{"formula": "OH-terminated amorphous SiO2 (4.1 OH nm⁻²)", "case": "reaction O-H* + SiH3(nBu) → O-SiH2(nBu)* + H2 (SiH3(nBu) = butylsilane), 1.45 nm² cell", "xc": "r2SCAN+rVV10", "remark": "not checked against measurements; one patch of a glass that a learned potential made; the slab has a lower form", "reaction energy with the products still adsorbed, referenced to the separated reactants [eV]": -1.36, "reaction energy from the separated reactants to the separated products [eV]": -1.33, "E_des of the gaseous product [eV]": 0.03}
{"formula": "the reaction cyclo[C(CHCH3)CHCHCHCHCH]* + O* → cyclo[C(CHCH2)CHCHCHCHCH]* + OH* on Mo(110)", "xc": "rev-vdW-DF2", "remark": "not checked against measurements", "reaction energy E_rxn, non-interacting separate adsorbates [eV]": 0.42}